First-principles data

r2SCAN-D4/SMD//B3LYP-D4 with no outer waters predicts that the aqueous equilibrium [GaF5]²⁻ + F⁻ ⇌ [GaF6]³⁻ (remark: the same calculation in ωB97M-V/SMD missed its lab check; the method's mean absolute error on like measurements is 8.8 log units) has a log10 of the stability constant at 25 °C of 5.0.

ωB97M-V/SMD//B3LYP-D4 with no outer waters gives the reaction [Au(H₂O)₄]³⁺ + C₂H₇NO ⇌ [Au(C₂H₈NO)(OH)(H₂O)₂]³⁺ + H₂O in aqueous solution (ligand, in any protonation state: ethanolamine) (remark: this method missed its lab check; the method's mean absolute error on like measurements is 8.1 log units; a structure keeps a stray imaginary mode) a log10 of the stability constant at 25 °C of 27.7 and a ΔrG⦵(25 °C) of -157.9 kJ/mol.

ωB97M-V/SMD//B3LYP-D4 with 12 explicit outer waters gives the reaction [Cr(H₂O)₆]³⁺ + NO₃⁻ ⇌ [Cr(NO₃)(H₂O)₅]²⁺ + H₂O in aqueous solution (ligand, in any protonation state: nitrate) (remark: this method missed its lab check; the method's mean absolute error on like measurements is 1.8 log units) a log10 of the stability constant at 25 °C of -3.1 and a ΔrG⦵(25 °C) of 17.7 kJ/mol.

DLPNO-CCSD(T)/CBS//B3LYP-D4 plus ωB97M-V/SMD solvation with no outer waters gives the aqueous equilibrium [Y(H2O)8]³⁺ + SO4²⁻ ⇌ [Y(SO4)(H2O)7]⁺ + H2O (ligand, in any protonation state: sulfate) (remark: the same calculation in ωB97M-V/SMD missed its lab check; the method's mean absolute error on like measurements is 9.5 log units) a log10 of the stability constant at 25 °C of 12.5.

ωB97M-V/SMD//B3LYP-D4 with 12 explicit outer waters predicts that the formation of [In(C₃H₅NO₂S)(H₂O)₄]⁺ from [In(H₂O)₆]³⁺ and C₃H₅NO₂S²⁻ in aqueous solution with release of 2 H₂O (ligand, in any protonation state: L-cysteinate) (remark: this method missed its lab check; the method's mean absolute error on like measurements is 1.8 log units) has a log10 of the stability constant at 25 °C of 19.1 and a ΔrG⦵(25 °C) of -109.1 kJ/mol.

PBE0-D3(BJ)/SMD//B3LYP-D4 with 12 explicit outer waters gives the complexation equilibrium [Ni(H₂O)₆]²⁺ + NCS⁻ ⇌ [Ni(NCS)(H₂O)₅]⁺ + H₂O in water (ligand, in any protonation state: thiocyanate) (remark: the same calculation in ωB97M-V/SMD missed its lab check; the method's mean absolute error on like measurements is 2.2 log units) a log10 of the stability constant at 25 °C of 4.7.

LC-ωPBE-D3(BJ)/SMD//B3LYP-D4 with no outer waters gives the aqueous equilibrium [CeF3(H2O)5]⁺ + F⁻ ⇌ [CeF4(H2O)4] + H2O (remark: the same calculation in ωB97M-V/SMD missed its lab check; the method's mean absolute error on like measurements is 8.8 log units) a log10 of the stability constant at 25 °C of 17.6.

ωB97M-V/SMD//B3LYP-D4 with no outer waters predicts that the aqueous equilibrium [Ag(H2O)5]⁺ + C2H4NO2⁻ ⇌ [Ag(C2H4NO2)(H2O)3] + 2 H2O (ligand, in any protonation state: glycinate) (remark: this method missed its lab check; the method's mean absolute error on like measurements is 8.1 log units; a structure keeps a stray imaginary mode) has a log10 of the stability constant at 25 °C of 7.0 and a ΔrG⦵(25 °C) of -40.1 kJ/mol.

ωB97M-V/SMD//B3LYP-D4 with no outer waters gives the aqueous equilibrium [Ti(H2O)7]⁴⁺ + Cl⁻ ⇌ [TiCl(H2O)5]³⁺ + 2 H2O (remark: this method missed its lab check; the method's mean absolute error on like measurements is 8.1 log units) a log10 of the stability constant at 25 °C of 16.1 and a ΔrG⦵(25 °C) of -91.9 kJ/mol.

PBE0-D3(BJ)/SMD//B3LYP-D4 with 12 explicit outer waters gives aqueous complex formation ([Cd(H₂O)₇]^2+ + C₂H₈N₂ = [Cd(C₂H₈N₂)(H₂O)₄]^2+ + 3 H₂O) (ligand, in any protonation state: ethylenediamine) (remark: the same calculation in ωB97M-V/SMD missed its lab check; the method's mean absolute error on like measurements is 2.2 log units; a structure keeps a stray imaginary mode) a log10 of the stability constant at 25 °C of 11.5.

ωB97M-V/SMD//B3LYP-D4 with 12 explicit outer waters predicts that the binding of the C₂H₄NO₂⁻ anion to [Ni(H₂O)₆]²⁺ yielding [Ni(C₂H₄NO₂)(H₂O)₄]⁺ + 2 H₂O in water (ligand, in any protonation state: glycinate) (remark: this method missed its lab check; the method's mean absolute error on like measurements is 1.8 log units) has a log10 of the stability constant at 25 °C of 9.5 and a ΔrG⦵(25 °C) of -54.3 kJ/mol.

PBE0-D3(BJ)/SMD//B3LYP-D4 with 12 explicit outer waters predicts that [MnF₄(H₂O)₂]⁻ + F⁻ = [MnF₅(H₂O)]²⁻ + H₂O (aqueous) (remark: the same calculation in ωB97M-V/SMD missed its lab check; the method's mean absolute error on like measurements is 2.2 log units) has a log10 of the stability constant at 25 °C of -0.9.

PBE0-D3(BJ)/SMD//B3LYP-D4 with 12 explicit outer waters gives the reaction [Rh(H₂O)₆]³⁺ + Cl⁻ ⇌ [RhCl(H₂O)₅]²⁺ + H₂O in aqueous solution (remark: the same calculation in ωB97M-V/SMD missed its lab check; the method's mean absolute error on like measurements is 2.2 log units) a log10 of the stability constant at 25 °C of 3.6.

ωB97M-V/SMD//B3LYP-D4 with no outer waters predicts that the reaction [Cu(C₂H₄NO₂)(H₂O)₄]⁺ + C₂H₄NO₂⁻ ⇌ [Cu(C₂H₄NO₂)₂(H₂O)] + 3 H₂O in aqueous solution (ligand, in any protonation state: glycinate) (remark: this method missed its lab check; the method's mean absolute error on like measurements is 8.1 log units) has a log10 of the stability constant at 25 °C of 16.0 and a ΔrG⦵(25 °C) of -91.5 kJ/mol.

r2SCAN-D4/SMD//B3LYP-D4 with no outer waters gives the reaction [Co(C₆H₄O₂)(H₂O)₄] + C₆H₄O₂²⁻ ⇌ [Co(C₆H₄O₂)₂]²⁻ + 4 H₂O in aqueous solution (ligand, in any protonation state: catecholate) (remark: the same calculation in ωB97M-V/SMD missed its lab check; the method's mean absolute error on like measurements is 8.8 log units) a log10 of the stability constant at 25 °C of 21.1.

LC-ωPBE-D3(BJ)/SMD//B3LYP-D4 with no outer waters predicts that the ligand exchange reaction [Ru(NH₃)₅(H₂O)]²⁺ + NH₃ → [Ru(NH₃)₆]²⁺ + H₂O in water (remark: the same calculation in ωB97M-V/SMD missed its lab check; the method's mean absolute error on like measurements is 8.8 log units) has a log10 of the stability constant at 25 °C of 7.1.

PBE0-D3(BJ)/SMD//B3LYP-D4 with 12 explicit outer waters predicts that the aqueous complexation reaction [Fe(H₂O)₆]³⁺ + C₃H₆NO₃⁻ = [Fe(C₃H₆NO₃)(H₂O)₄]²⁺ + 2 H₂O (ligand, in any protonation state: L-serinate) (remark: the same calculation in ωB97M-V/SMD missed its lab check; the method's mean absolute error on like measurements is 2.2 log units) has a log10 of the stability constant at 25 °C of 12.8.

ωB97M-V/SMD//B3LYP-D4 with no outer waters gives the formation of [Cr(C₄H₄O₆)(H₂O)₄]⁺ from [Cr(H₂O)₆]³⁺ and C₄H₄O₆²⁻ in aqueous solution with release of 2 H₂O (ligand, in any protonation state: L-tartrate) (remark: this method missed its lab check; the method's mean absolute error on like measurements is 8.1 log units) a log10 of the stability constant at 25 °C of 22.1 and a ΔrG⦵(25 °C) of -126.4 kJ/mol.

r2SCAN-D4/SMD//B3LYP-D4 with no outer waters predicts that the aqueous equilibrium [Ce(H2O)9]⁴⁺ + C3H2O4²⁻ ⇌ [Ce(C3H3O4)(OH)(H2O)6]²⁺ + 2 H2O (ligand, in any protonation state: malonate) (remark: the same calculation in ωB97M-V/SMD missed its lab check; the method's mean absolute error on like measurements is 8.8 log units) has a log10 of the stability constant at 25 °C of 29.0.

r2SCAN-D4/SMD//B3LYP-D4 with no outer waters gives the conversion of aqueous [Cu(NH₃)₅]²⁺ to [Cu(NH₃)₆]²⁺ by uptake of one NH₃ (remark: the same calculation in ωB97M-V/SMD missed its lab check; the method's mean absolute error on like measurements is 8.8 log units) a log10 of the stability constant at 25 °C of -2.4.

PBE0-D3(BJ)/SMD//B3LYP-D4 with 12 explicit outer waters gives Ag(H₂O)₄+ + C₆H₅N₃ = Ag(C₆H₅N₃)(H₂O)₃+ + H₂O (aqueous) (ligand, in any protonation state: benzotriazole) (remark: the same calculation in ωB97M-V/SMD missed its lab check; the method's mean absolute error on like measurements is 2.2 log units) a log10 of the stability constant at 25 °C of 0.9.

r2SCAN-D4/SMD//B3LYP-D4 with 12 explicit outer waters predicts that the complexation equilibrium [Ru(H₂O)₆]²⁺ + C₂H₂N₃⁻ ⇌ [Ru(C₂H₂N₃)(H₂O)₅]⁺ + H₂O in water (ligand, in any protonation state: 1,2,4-triazole) (remark: the same calculation in ωB97M-V/SMD missed its lab check; the method's mean absolute error on like measurements is 1.9 log units; a structure keeps a stray imaginary mode) has a log10 of the stability constant at 25 °C of 15.4.

r2SCAN-D4/SMD//B3LYP-D4 with no outer waters predicts that the binding of the C₃H₆NO₃⁻ anion to [Co(H₂O)₆]²⁺ yielding [Co(C₃H₆NO₃)(H₂O)₄]⁺ + 2 H₂O in water (ligand, in any protonation state: L-serinate) (remark: the same calculation in ωB97M-V/SMD missed its lab check; the method's mean absolute error on like measurements is 8.8 log units) has a log10 of the stability constant at 25 °C of 13.7.

ωB97M-V/SMD//B3LYP-D4 with no outer waters predicts that the aqueous equilibrium [TaF5(H2O)2] + F⁻ ⇌ [TaF6]⁻ + 2 H2O (remark: this method missed its lab check; the method's mean absolute error on like measurements is 8.1 log units) has a log10 of the stability constant at 25 °C of 29.8 and a ΔrG⦵(25 °C) of -170.3 kJ/mol.

PBE0-D3(BJ)/SMD//B3LYP-D4 with 12 explicit outer waters gives the reaction [Ru(H₂O)₆]³⁺ + C₂F₃O₂⁻ ⇌ [Ru(C₂F₃O₂)(H₂O)₅]²⁺ + H₂O in aqueous solution (ligand, in any protonation state: trifluoroacetate) (remark: the same calculation in ωB97M-V/SMD missed its lab check; the method's mean absolute error on like measurements is 2.2 log units) a log10 of the stability constant at 25 °C of 3.7.

ωB97M-V/C-PCM//B3LYP-D4 with no outer waters gives the aqueous equilibrium [In(C2H3N3)(H2O)5]³⁺ + C2H3N3 ⇌ [In(C2H3N3)2(H2O)4]³⁺ + H2O (ligand, in any protonation state: 1,2,4-triazole) (remark: the same calculation in ωB97M-V/SMD missed its lab check) a log10 of the stability constant at 25 °C of 6.1.

ωB97M-V/SMD//B3LYP-D4 with 12 explicit outer waters plus a DLPNO-CCSD(T) correction found without them predicts that the aqueous equilibrium [CdCl(H2O)5]⁺ + Cl⁻ ⇌ [CdCl2(H2O)4] + H2O (remark: the same calculation in ωB97M-V/SMD missed its lab check; the method's mean absolute error on like measurements is 2.3 log units) has a log10 of the stability constant at 25 °C of -1.4.

LC-ωPBE-D3(BJ)/SMD//B3LYP-D4 with no outer waters gives the aqueous equilibrium [Sn(H2O)5]²⁺ + C2H8N2 ⇌ [Sn(C2H8N2)(H2O)2]²⁺ + 3 H2O (ligand, in any protonation state: ethylenediamine) (remark: the same calculation in ωB97M-V/SMD missed its lab check; the method's mean absolute error on like measurements is 8.8 log units) a log10 of the stability constant at 25 °C of 18.1.

ωB97M-V/SMD//B3LYP-D4 with no outer waters gives the ligand exchange reaction [Zn(H₂O)₆]²⁺ + C₆H₅N₃ → [Zn(C₆H₅N₃)(H₂O)₅]²⁺ + H₂O in water (ligand, in any protonation state: benzotriazole) (remark: this method missed its lab check; the method's mean absolute error on like measurements is 8.1 log units) a log10 of the stability constant at 25 °C of -0.4 and a ΔrG⦵(25 °C) of 2.2 kJ/mol.

PBE0-D3(BJ)/SMD//B3LYP-D4 with no outer waters predicts that the aqueous equilibrium [Ru(H2O)6]³⁺ + C2O4²⁻ ⇌ [Ru(C2O4)(H2O)4]⁺ + 2 H2O (ligand, in any protonation state: oxalate) (remark: the same calculation in ωB97M-V/SMD missed its lab check; the method's mean absolute error on like measurements is 8.8 log units) has a log10 of the stability constant at 25 °C of 27.1.

r2SCAN-D4/SMD//B3LYP-D4 with 12 explicit outer waters predicts that the aqueous equilibrium [Cu(H2O)4]⁺ + CN⁻ ⇌ [Cu(CN)(H2O)3] + H2O (ligand, in any protonation state: cyanide) (remark: the same calculation in ωB97M-V/SMD missed its lab check; the method's mean absolute error on like measurements is 1.9 log units) has a log10 of the stability constant at 25 °C of 18.4.

PBE0-D3(BJ)/SMD//B3LYP-D4 with 12 explicit outer waters predicts that complex formation in water (SO₄²⁻ + [Al(H₂O)₆]³⁺ ⇌ [Al(SO₄)(H₂O)₅]⁺ + H₂O) (ligand, in any protonation state: sulfate) (remark: the same calculation in ωB97M-V/SMD missed its lab check; the method's mean absolute error on like measurements is 2.2 log units) has a log10 of the stability constant at 25 °C of 6.5.